MgSr [Pm-3m] / GW (G₀W₀@PBE) / theoretical band-gap energy 0.0 eV
NiIr7 [I4/mmm] / GGA-PBEsol / B_0 364 GPa
PbCuF4 [C2/m] / r²SCAN / B_0 51 GPa
Pd5PtC2 [C2] / MACE-MPA-0 (machine-learned potential) / E_f 0.2 eV per atom
MgAuP [P6_3/mmc] / PET-OMat-S (machine-learned potential) / E_f -0.3 eV per atom
NbF4 [I4/mmm] / DFT-LDA / average volume per atom 12 Å^3/atom
AgHg2InS4 [Pmn2_1] / HSE / theoretical band-gap energy 1.0 eV
VSn2S6 [C2/m] / r2SCAN+D3(BJ) / total magnetic moment per atom 0.1 Bohr magnetons per atom